Computed values

| crystal | space group | case | functional | remark | result |
|---|---|---|---|---|---|
| reconstructed fluorinated monoclinic ZrO2(-111) surface bearing F, after replacement of 3.0 O atoms per nm² with 2 F each | - | surface area of 1.33 nm² per cell | rev-vdW-DF2//r2SCAN+rVV10 | a rebuilt layer, which a real surface needn't reach | ΔE_vac vs. the unmodified surface (referenced to the potential deep in the slab) -0.23 eV |
| elementary step CH3NH* → CH2NH* + H* on the Ru/Si-terminated (110) surface of RuSi in the CsCl structure type | - | - | harmonic transition-state theory on r2SCAN+rVV10//rev-vdW-DF2 | the same calculation in rev-vdW-DF2 missed its lab check on barriers | log₁₀ of the forward rate constant k_f (s⁻¹) at 200 °C 4.4; log₁₀ of the forward rate constant k_f (s⁻¹) at 300 °C 5.8; log₁₀ of the forward rate constant k_f (s⁻¹) at 400 °C 6.8; log10 of the reverse rate coefficient in s⁻¹ per surface site at 300 °C, for unit coverages of the reacting species 8.3 |
| a single Rh adatom on Rh(111) with Mo in a quarter of its top layer | - | - | PBEsol | the same calculation in r2SCAN+rVV10 missed its lab check on metal adatoms; the added element's arrangement is assumed | adatom adsorption energy, E_ads = E(slab+atom) − E(slab) − E(atom) -5.806 eV |
| 4H-SiC | P63mc | interstitial B, net spin 0 μB at charge +1 and 1 μB at charge 0, in a metastable form at charge +1 | HSE06 + one-dimensional multiphonon theory | one charge is never the lowest (negative U); other routes probably dominate; such values missed their lab check badly, and real capture can be far faster | σ_n (direct multiphonon, 300 K, q = +1) 5.1e-17 cm²; σ_n (direct multiphonon, 150 K, q = +1) 7.1e-17 cm²; σ_n (direct multiphonon, 450 K, q = +1) 5.5e-17 cm²; electron capture coefficient C_n at 300 K by direct multiphonon capture, initial charge state +1 1e-09 cm³/s; thermal activation energy of σ_n near 300 K, electron capture at q = +1 0.00 eV |
| tantalum heminitride (Ta2N) | P-31m | Ni dissolved, chemical potentials bounded by the elemental phases or spontaneous vacancy formation, competing compounds not considered | RPBE on r2SCAN geometries | not checked against measurements | activation energy for interstitial diffusion at equilibrium under Ta-rich conditions, referenced to the most stable site 3.20 eV; activation energy for interstitial diffusion at equilibrium under N-rich conditions, referenced to the most stable site 4.38 eV |
| P21/c HfO2 with 6.25% of the cations replaced by Si | - | epitaxially strained to the (111) plane of the polar phase at -1% biaxial strain, in its own lowest-energy orientation, single Hf30Si2O64 SQS | r2SCAN+rVV10 | the monoclinic phase is strongly distorted | crystal volume per cation-sublattice site 34.23 Å³; mean in-plane stress (tensile positive) 0.8 GPa |
| Hf/N-terminated HfN(100) with adsorbed CH3NH2 | - | - | optB88-vdW//rev-vdW-DF2 | the same calculation in rev-vdW-DF2 missed its lab check on binding energies; the program warned about an electronic state | ΔG of adsorption at 200 °C and a pressure of 10 Pa, harmonic adsorbate model -0.04 eV; ΔG of adsorption at 300 °C and a pressure of 10 Pa, harmonic adsorbate model 0.20 eV; ΔG of adsorption at 400 °C and a pressure of 10 Pa, harmonic adsorbate model 0.43 eV |
| AlH3F(a) + RuOF3(a) → RuHOF3(a) + AlH2F(a) on a Ru(0001) surface | - | - | rev-vdW-DF2 | this method puts whole depositions too far uphill | ΔE_r (each adsorbed species calculated separately) 0.44 eV |
| SrZn2 | Imma | r²SCAN meta-GGA geometry, axes labelled b, c, a from longest to shortest | LAK | - | ρ₀λ product along a (constant mean free path approximation) 20.1 ×10⁻¹⁶ Ω m²; product of bulk resistivity and electron mean free path for current along b, with constant mean free path 19.2 ×10⁻¹⁶ Ω m²; ρλ along the c axis at constant λ 19.5 ×10⁻¹⁶ Ω m²; ρ×λ figure of merit (constant mean free path, from the isotropic average of the conductivity tensor) 19.6 ×10⁻¹⁶ Ω m² |
| zinc monoxide (ZnO) | - | Zn-site Ag (AgZn), charge 0, spin 1/2, about C3v symmetry, nucleus: O with 3 Zn at 2.00 Å and 1 Ag at 2.08 Å, 2.08 Å from the atom with the most spin | HSE06 | - | l = 1 component of the spin population in the atom's PAW sphere 0.272 electrons |
| reaction Mo(CH2CHCH2)Cp(CO)2* → Mo(CH2CHCH2)Cp(CO)* + CO* on Mo(110) precovered with 11.4 H per nm² | - | in-plane cell area 1.75 nm² | rev-vdW-DF2 | this method missed its lab check on clean surfaces' barriers; an adsorbed state may be short-lived; no saddle, as the path falls straight to the products | energy barrier of the proposed pathway from the adsorbed reactant 0.21 eV |
| the gas-phase dissociative electron attachment e⁻ + GeCl2(NH3) → GeCl2⁻ + NH3 | - | - | PBE0-D3(BJ)//ωB97X-D3(BJ) | not checked against measurements | minimum energy thermochemically required for the reaction at 0 K -0.59 eV |
| a-SiO2 slab with 4.1 surface OH per nm² | - | reaction Ru(PhEt)(Et-chd) → Ru(PhEt)* + Et-chd (Ru(PhEt)(Et-chd) = (1-ethyl-1,4-cyclohexadiene)(ethylbenzene)ruthenium) at a full inhibitor layer of (dimethylamino)trimethylsilane (bound by SiMe3(NMe2) + H* → SiC3H9* + C2H7N; 2.8 per nm²), 1.45 nm² supercell, gas pressure 10 Pa | transition-state theory on rev-vdW-DF2//r2SCAN+rVV10 | not checked against measurements; a higher saddle may lie on the way; crowded by its periodic images; from a constrained structure, not a true saddle; one patch of a glass that a learned potential made; the constraint may raise the top; the slab has a lower form; the top is only rough; with estimated vibrations | Arrhenius activation energy E_a with the adsorbed state as initial state, T = 250 °C 4.26 eV; log10 of the forward rate constant from the adsorbed state (s⁻¹) at 250 °C -28.0 |
| amorphous InGaZnO4 | - | Zn atom (bonded to 4 O; 3.40 Å from the defect) at interstitial H (charge +1; as a hydroxyl; nearest metals Ga at 2.3 Å, Zn at 2.6 Å, In at 2.8 Å, In at 2.9 Å and In at 3.0 Å) | r²SCAN | such values missed their lab check; a learned potential made the glass; includes a lasting rearrangement of the glass | ⁶⁷Zn quadrupole coupling constant (C_Q) 24.0 MHz; asymmetry parameter of the nuclear quadrupole interaction 0.46 |
| amorphous In-Ga-Zn oxide (In:Ga:Zn = 3:1:2) | - | In atom (bonded to 5 O; 2.41 Å from the defect) at an O vacancy (charge +2; the missing O was bonded to 4 In; nearest metals In at 2.0 Å, In at 2.3 Å, In at 2.4 Å, In at 2.4 Å and Ga at 3.3 Å) | HSE06 on r2SCAN geometries | such values missed their lab check, which had only other elements; a learned potential made the glass; includes a lasting rearrangement of the glass | ¹¹⁵In nuclear quadrupole coupling constant (C_Q) 224 MHz |
| single In atom on free-standing monolayer 1H-WSe2 with a single W vacancy | - | adatom arriving from the upper side, at its relaxed position | r2SCAN+rVV10 | this method missed its lab check | height above the mid-plane of the sheet 3.66 Å |
| the reactant complex of the gas-phase ligand exchange WF6 + Al(CH3)2Cl → WClF5 + Al(CH3)2F | - | singlet | PBE0-D3(BJ)//ωB97X-D3(BJ) | not checked against measurements | H(298 K) − ΣH(free reactants, 298 K) -19.0 kJ/mol |
| Y,Sc-codoped polar orthorhombic (Pca2_1) Hf0.5Zr0.5O2 with Y on 6.25% and Sc on 6.25% of the cation sites and compensating vacancies on 3.12% of the O sites | - | 0 GPa, Hf14Zr14Y2Sc2O62 quasirandom supercell, single configuration, single domain, 1-axis on the long axis, 3-axis on the polarization vector as defined from cubic fluorite | PBEsol | not checked against measurements; the polar phase is strongly distorted | elastic constant C11 259 GPa; elastic constant C22 403 GPa; elastic constant C33 398 GPa; elastic constant C23 133 GPa; elastic constant C13 87 GPa; elastic constant C12 120 GPa |
| rutile TiO2 with 1 Mg for Ti and 2 Ta for Ti in 16 formula units | - | lowest arrangement found, stress-free, space group Cm | PBEsol | not checked against measurements; the rutile cell can't hold a distortion that may lower it | softest optical mode frequency at Γ (48 atoms per cell, LO-TO splitting not included) 58 cm^-1; maximum optical phonon frequency at Γ (48-atom cell, LO–TO splitting neglected) 848 cm^-1 |
| CCHCH(C)O(ads) → CCHO(ads) + CHC(ads) on Ir(211) | - | - | RPBE//rev-vdW-DF2 | not checked against measurements | ΔE_r (each adsorbed species calculated separately) -1.13 eV |
| θ-TaN(0001), with a full layer of NH in the places of the next N | - | HfCl4 adsorbed, 0.89 nm² supercell, gas pressure 10 Pa | transition-state theory on r2SCAN+rVV10 | not checked against measurements; its electronic state is in doubt | log10(θ) at adsorption-desorption equilibrium for the intact molecule, 250 °C, reactions ignored -0.1 |
| Co-decorated Σ13 [001](510) symmetrical tilt boundary in fcc copper | - | 1.02 solutes per nm² of boundary | RPBE | the same calculation in r2SCAN missed its lab check; the functionals disagree on the sign | impurity segregation energy at its preferred segregation site, relative to its preferred site in bulk copper (negative if bound) 0.08 eV |
| O vacancy with added N near the amorphous Al2O3/amorphous In3GaZn2O8 interface | - | within non-crystalline In3GaZn2O8, 0.4 Å from interface no. 1 | TASK | one site in one model; the glass itself may hold the carrier; the same calculation in HSE06 missed its lab check | ε(+1/0) − E_VBM, a-In3GaZn2O8 0.36 eV; ε(0/-1) − E_VBM, a-In3GaZn2O8 1.53 eV |
| monoclinic HfO2 | P21/c | La on Hf's site next to interstitial H, net spin 0 μB at charge 0 and 1 μB at charge -1 | DD-r2SCAN | one charge is never the lowest (negative U); from an extrapolated curve; such values missed their lab check | relaxation energy in charge state -1, from the equilibrium geometry of charge state 0 0.99 eV; Huang–Rhys factor S for relaxation in charge state -1 from the geometry of charge state 0 27 |
| unimolecular gas-phase decomposition of ZrF4(OH2) to ZrF4 + H2O | - | - | PBE0-D3(BJ)//ωB97X-D3(BJ) | not checked against measurements | 0 K bond dissociation energy 0.65 eV |
| Hf atom dissolved interstitially in amorphous TiN | - | geometry-optimized from the largest cavities, site average | PBEsol on r2SCAN geometries | the same calculation in r2SCAN missed its lab check; a learned potential made the glass; the glass settled further at some sites; single hops understate the barrier to diffusion | lowest single-hop migration barrier 1.86 eV; solution energy at the transition state of the lowest-barrier hop (bulk Hf reference) 0.63 eV |
| amorphous Ga2O3 | - | Ga atom (neighbours O at 1.84, 1.98, 1.98 and 2.01 Å; H at 1.60 Å; nearest metal Ga at 2.92 Å; 1.6 Å from the defect) at an O vacancy holding two H (charge 0; as two H on metals; the missing O was bonded to 3 Ga; nearest metals Ga at 1.6 Å, Ga at 1.8 Å, Ga at 2.7 Å, Ga at 2.8 Å and Ga at 3.4 Å) | r²SCAN | not checked against measurements; a learned potential made the glass; with the core hole its sign may differ | Ga 1s XPS binding energy shift (initial-state approximation) referenced to the mean of all Ga sites in the defect-free film 0.29 eV; Ga 1s binding energy shift without final-state effects, relative to the same atom in the absence of the defect 0.21 eV |
| elemental silicon (Si) | - | substitutional In dopant (InSi), charge 0, spin 1/2, about Cs symmetry, nucleus: Si with 4 Si at 2.35 to 2.36 Å, 6.14 Å from the atom with the most spin, mean of 2 alike | DD-PBE0 on HSE06 geometries | the cell is far too small for this state | ∫(ρ↑ − ρ↓) dV over the atom's Voronoi cell 0.019 electrons |
| CH3CH(CH2)NC(CH2)NC(CH3)CH3(a) → CH3CH(CH2)NC(CH2)N(a) + CH3CCH3(a), NiSi(111), Ni/Si termination | - | - | r2SCAN+rVV10//rev-vdW-DF2 | not checked against measurements; the surface itself rearranges | ΔE_r (each adsorbed species calculated separately) -0.49 eV |
| reaction NbO2Cl(g) → NbO2(g) + Cl(g) | - | - | B2GP-PLYP-D3(BJ)//ωB97X-D3(BJ) | not checked against measurements | 0 K bond dissociation energy 4.68 eV |
| Cu2HfIn | Fm-3m | - | RPBE | not checked against measurements | EPC constant λ 0.293; λ_tr 0.333; ω_log 11.0 meV |
| CH3C(CH)N(ads) → CH2C(CH)N(ads) + H(ads) on Si-terminated CoSi2(111) | - | - | harmonic transition-state theory on rev-vdW-DF2 | this method missed its lab check on barriers | log₁₀ of the forward rate constant k_f (s⁻¹) at 200 °C 1.7; log₁₀ of the forward rate constant k_f (s⁻¹) at 300 °C 3.6; log₁₀ of the forward rate constant k_f (s⁻¹) at 400 °C 4.9; log10 of the reverse rate coefficient in s⁻¹ per surface site at 300 °C, for unit coverages of the reacting species 6.9 |